Compound & System & Method & Result \\
\hline
second transition state in the aqueous cleavage of the Ti-N bond of Ti(NH2)3-NHTi(NH2)3 (a cluster model of a nitrogen-rich nitride of Ti) by HO2⁻ (keeping its O-O bond) & 3 further explicit waters, etchant at 1 mol/L, a path on which the metal first binds the new group; at this point: H transfer & B3LYP-D4/C-PCM & r(Ti–N_leaving) 2.166 Å; imaginary frequency magnitude 798 1/cm \\
the reactant complex of the gas-phase protolysis Ti(N(CH3)2)4 + H2O2 → Ti(N(CH3)2)3(OOH) + HN(CH3)2 & singlet & ωB97X-D3(BJ) & Ti–N distance (bond broken in the reaction) 1.94 Å; titanium-nitrogen bond order from Mayer analysis for the bond that the reaction breaks 0.79; H–O distance (bond broken in the reaction) 0.99 Å; hydrogen-oxygen bond order from Mayer analysis for the bond that the reaction breaks 0.92; distance between the Ti and O atoms that become bonded in the reaction 3.46 Å; Mayer bond order of the Ti–O bond formed in the reaction 0.12 \\